At the r2SCAN level, an extra Ca atom in amorphous In2O3 (charge +2, mean over cells) (remark: not checked against measurements; a learned potential made the glass) shows an energy barrier to migrate 10 Å from the most stable site of 2.76 eV. At the rev-vdW-DF2 level, the conversion of adsorbed TiF<sub>4</sub> and adsorbed hydrogen into adsorbed TiF<sub>3</sub> and adsorbed HF on Si/Ti-terminated Ti<sub>5</sub>Si<sub>3</sub>(0001) (remark: the program warned about an electronic state) shows a transition-state Ti–F bond length for the bond being broken of 2.10 Å, a F-H separation at the saddle point for the nascent bond of 1.23 Å, an imaginary frequency of the transition state (magnitude, rigid slab) of 1088 cm⁻¹, a Q<sub>ads</sub>^TS (Bader, net) of -1.01 e and a ZPVE correction to the forward barrier height of -0.10 eV. At the r2SCAN level, O trapped at a vacancy of B in HfB2 (space group P6/mmm) (O next to 1 B, including the vacancy's formation, O taken from H2O with release of H2, removed B referred to the pure element) (remark: not checked against measurements) shows a solution energy without ZPE correction of 4.31 eV and a ZPE-corrected solution energy of 4.10 eV. According to HSE06, the Cu<sub>Cd</sub> defect in ordered Mg<sub>0.75</sub>Cd<sub>0.25</sub>Te (space group P-43m, no. 215) (ordered alloy) (remark: this method missed its lab check) has a lowest value of q among the stable charge states of -1 e. At the r2SCAN+rVV10 level, the reaction O-H* + VO(OiPr)3 → O-VO(OiPr)2* + iPrOH (first ligand exchange) on hydroxylated (0001) surface of α-Al<sub>2</sub>O<sub>3</sub> with a bridging OH density of 15.3 nm⁻² (lateral cell area of 1.37 nm²) (remark: this method missed its lab check on barriers) shows an E<sub>a</sub> from the adsorbed state of 1.05 eV, a TS energy vs. separated reactants of -0.47 eV, an activation energy of the reverse reaction starting from the adsorbed products of 0.46 eV and an energetic span of the reaction path, desorption included (largest rise from any state to a later one) of 1.05 eV. At the PBEsol level, the band of the Hf-Cl stretch of Cl bonded to Hf (mixed with the Hf-O stretch of OH bonded to Hf and Si; the lower in wavenumber of 2 such; one mode per cell) at the reacting site after the step O-HfCl3* + MeOH → O-HfCl2(OMe)* + HCl (earlier: HfCl4 binds at O-H and loses Cl as HCl) on α-cristobalite SiO2(101) with 4.9 single silanols per nm² (1.6 nm² cell) (remark: such values missed their lab check in r2SCAN+rVV10; the product may have lower forms; less sure, as it couples to atoms that were held) shows a vibrational frequency in the harmonic approximation of 319 cm⁻¹. At the optB88-vdW on rev-vdW-DF2 geometries level, an ordered monolayer of the carboxylic acid C12H24O2 (R-COOH → RCOO* + ½ H2, R = undecyl) on bare Pt(111) (5 molecules per nm², 1 per cell) (remark: not checked against measurements) shows a grafting energy per molecule from the vapour onto the ungrafted surface (favourable when negative) of -1.52 eV. According to LC-ωPBE-D3(BJ)/SMD//B3LYP-D4, the aqueous oxidation of the Si-Si bond of Si(OH)3-SiH2F (a cluster model of silicon) by H2O2 (3 further explicit waters, etchant at 1 mol/L, multistep oxidation) (remark: this method missed its lab check) has a reactant-complex free energy at 25 °C, referenced to the free reactants of 16.1 kJ/mol, a ΔG of the pre-cleavage intermediate measured from the separated reactants at 25 °C of 42.3 kJ/mol, a Gibbs energy of the second transition state relative to the separated reactants (2 Si-O bonds form, Si-Si breaks, O-O breaks and H transfer, 25 °C) of 81.2 kJ/mol and a relative free energy of the product complex (PC) at 25 °C, with the sum of the isolated reactants set to zero of -556.0 kJ/mol. At the rev-vdW-DF2 level, Mo(N(CH3)2)4 adsorbed on Si-terminated tetragonal MoSi2(112) precovered with 1.2 N(CH3)2 per nm² (1.65 nm² cell) shows a net QTAIM charge on the adsorbate of -0.74 e, a work function shift upon adsorption of -0.74 eV and a highest adsorbate normal-mode frequency (harmonic approximation) of 3048 cm⁻¹. According to HSE06//r2SCAN+rVV10, the reaction H2O(g) → O(surface) + H2(g) on Si0.5Ge0.5(100)-(2×1), with one H on each dimer atom, after adsorbing 19.6 O per nm² (1.23 nm² cell) (remark: r2SCAN+rVV10 missed its lab check on metals; a rebuilt layer, which a real surface needn't reach; one random arrangement of the alloy) has an avg. reaction energy, zero to current coverage of -1.07 eV. At the HSE06 on r2SCAN geometries level, an In atom (bonded to 5 O; 2.68 Å from the defect) at interstitial H (charge +1; as a hydroxyl; nearest metals In at 2.6 Å, In at 2.7 Å, In at 2.7 Å, In at 2.8 Å and In at 2.8 Å) in amorphous In-Zn-O with In:Zn = 5:1 (remark: such values missed their lab check, which had only other elements; a learned potential made the glass) shows a ¹¹⁵In nuclear quadrupole coupling constant (C_Q) of 174 MHz. According to r2SCAN, fcc Rh Σ9 (221)[1-10] symmetrical tilt grain boundary with Ag impurity (solute swapped for a Rh atom 3.6 Å from the plane of the boundary, one per 0.87 nm² of boundary area) (remark: this method missed its lab check) has a solute binding energy relative to a substitutional site in bulk Rh, negative if bound of -0.16 eV.